Simulation summary

According to GGA-PBEsol, Cd8 S1 Se1 Te6 (space group Pm) (remark: doubtful: the gap is so narrow that the bands may be inverted) has an electron effective mass of 0.05 electron masses.

According to HISS, Sn2 Sr1 Te3(010) surface (space group C2/m) (20.5 Å thick) (remark: doubtful: it includes the strain energy of another functional's geometry) has a surface energy of 0.44 J/m².

At the HSE level, Au1 Ba2 Si1(112̄0) surface (space group R3m) (4.4 Å thick) shows a computed band gap of 0.00 eV.

At the HSE level, Pd2 Sc1 Ti1 (space group P4/mmm) (remark: doubtful: it includes the strain energy of another functional's geometry) shows a formation energy of -0.78 eV per atom.

At the HSE level, Be at the N position (BeN) in C1 N1 (space group Pnnm) (doped with 6.25% beryllium) shows a computed widest gap near the Fermi level of 2.556 eV, a computed gap between filled and empty levels of 1.186 eV, a net spin moment of the cell of 1 μB and a largest spin moment on one atom of 0.250 μB.

At the r²SCAN level, C1 Si5 Sn6 (space group Cm) shows a lattice constant a of 15.37 Å, a lattice constant b of 4.082 Å, a lattice constant c of 9.941 Å, a density of 4.789 g/cm³, a mean distance to the nearest neighbour of 2.376 Å and a β of the conventional cell of 105.9 °.

According to GGA-PBEsol, Pb substituting for Bi in LaNiBi (space group P63/mmc) (1 in 12) (remark: doubtful: the average over energy may be far from the value at the Fermi level itself, and can even change the other way) has a density of states within about 0.4 eV of the Fermi level of 0.599 states/eV per atom.

At the optB88-vdW level, Ta3RuSe8 (space group Cm) shows a density of states within about 0.4 eV of the Fermi level of 0.452 states/eV per atom.

According to MS1, Sc at the Ca position (ScCa) (next to 4 As and 6 Pt) in As1 Ca1 Pt1 (space group Pmc2₁) (substitution level 1/8) (remark: doubtful: it includes the strain energy of another functional's geometry) has a substitution energy of -0.03 eV.

At the GGA-PBEsol level, neutral antisite Pd on the Te sublattice (PdTe) (next to 1 Pd, 2 Pt and 1 Se) in Pd1 Pt1 Se2 Te2 (space group Pc) (vs. pure elements, 24 atoms/cell) (remark: doubtful) shows a formation energy of 0.94 eV.

At the GGA-PBEsol level, Sn at the Po position (SnPo) in La4 Po1 Te3 (space group Pm3̄m) (substitution level 1/4) (remark: doubtful) shows a substitution energy of 0.62 eV.

At the r²SCAN level, the (100) surface of CsK2CdF5 (space group Immm) (8.7 Å film) shows an ionization energy of 6.03 eV.

According to HSE, As3 P1 Si4 Ta2 V2 (space group I4mm) has a density of states within about 0.4 eV of the Fermi level of 0.167 states/eV per atom and an energy of mixing from TaVSi2As2 and TaVSi2P2 in the P4mm structure of 17.32 meV/atom.

According to r²SCAN-L, As1 Bi1 Nb2 Sc2 (space group Cmcm) (remark: doubtful: it includes the strain energy of another functional's geometry) has a formation energy of -0.57 eV per atom.

At the rVV10 level, a two-dimensional (2D) nanosheet of At2 Cd1 (space group R3̄m) (thickness of 4 layers) shows an ionization energy of 5.84 eV.

At the r²SCAN level, Cd at the Ga position (CdGa) (site 6 of 6) in As1 Ga6 In2 P7 (space group R3m) (substitution level 1/18) shows a substitution energy of 1.47 eV.